First-principles data

We ran revPBE on ordered Ge0.25Si0.75 in R3m (-1.5% biaxial strain in the (0001) plane) and found that its calculated bandgap energy is 0.43 eV.